First-principles data

DFT-PBEsol predicts that RhPd (I41/amd) has a density of states within about 0.2 eV of the Fermi level of 1.694 states/eV per atom and a mean Fermi velocity of 3.056 10⁵ m/s. DFT-PBEsol predicts that Cs2PbMnBr6 (P-3m1) has a lowest optical phonon at the zone centre (negative if imaginary) of 23.74 cm⁻¹. DFT-HSE06 gives NbVRh4Sn2 (Cmmm) (remark: not the ground state) a bulk modulus of 210 GPa. LDA+SOC predicts that VMoP2 (Imm2) has a density of states within about 0.2 eV of the Fermi level of 0.549 states/eV per atom and a mean Fermi velocity of 3.572 10⁵ m/s. DFT-r2SCAN gives GaAl2P2As (P3m1) a lowest optical phonon at the zone centre (negative if imaginary) of 72.09 cm⁻¹, a mean lattice thermal conductivity at 300 K of 46.28 W/(m K), a lattice thermal conductivity across the c axis at 300 K of 51.78 W/(m K), a lattice thermal conductivity along the c axis at 300 K of 35.29 W/(m K) and a mean lattice thermal conductivity at 300 K with a single isotope of each element of 47.05 W/(m K). DFT-PBEsol predicts that Pt3Li2 (P-3m1) has a density of states within about 0.2 eV of the Fermi level of 0.433 states/eV per atom, a shear modulus (Hill average) of 64.52 GPa, a Young's modulus (Hill average) of 169.5 GPa, an elastic constant C11 of 387.9 GPa, an elastic constant C12 of 132.5 GPa and an elastic constant C13 of 57.21 GPa. DFT-r2SCAN predicts that Ca2Al2S5 (Ima2) (remark: doubtful) has a hole mass (harmonic mean over directions) of 0.674 m_e. DFT-r2SCAN gives LaCoRh (Imma) (remark: not the ground state) a density of 9.254 g/cm³, a mean distance to the nearest neighbour of 2.727 Å, a lattice constant a of 5.008 Å, a lattice constant b of 5.768 Å, a lattice constant c of 7.472 Å and a mean distance from the Co site to its 6 nearest neighbours of 2.616 Å.